Simulation summary

Q: What does SevenNet-0 (machine-learned potential) give for YSc$_{3}$O$_{6}$ (R3, rhombohedral)?
A: The volume is 13.0 Å³ per atom.